* Bi$_4$Gd$_4$CaO$_{13}$ (C2/m, #12): r²SCAN modulus of rigidity 17 GPa, Young's modulus 45 GPa